Computed values

compound & system & theory & remark & result \\
\hline
adsorbed N$_2$H$_4$ → adsorbed NH$_2$NH + adsorbed H on Ru(10$\bar{1}$5) bearing 1.2 adsorbed chd per nm² & 1.69 nm² cell, chd: 1,3-cyclohexadiene & optB88-vdW//rev-vdW-DF2 & the same calculation in rev-vdW-DF2 missed its lab check on clean surfaces' barriers & forward barrier E$_a$,fwd, referenced to the adsorbed reactant 0.77 eV; activation barrier for the back reaction starting from separately adsorbed products 1.50 eV \\
reaction Rh(MeCp)(chd)* → Rh(chd)* + (MeCp)* on Rh(100) & chd: 1,3-cyclohexadiene & optB88-vdW//rev-vdW-DF2 & the same calculation in rev-vdW-DF2 missed its lab check; an adsorbed state has a lower form, perhaps behind a barrier; the path may rise further; only an estimate, as no saddle converged & forward barrier E$_a$,fwd, referenced to the adsorbed reactant 0.18 eV \\